GGA-PBE run on In2GaAsSb2 (space group P3m1) (remark: doubtful: the k-mesh, or the interpolation on it, may be too coarse) finished: longitudinal wave velocity of the polycrystalline aggregate = 3.496 km s⁻¹, S-wave velocity of the polycrystalline material = 1.795 km s⁻¹, Debye temperature from elastic constants = 188.4 K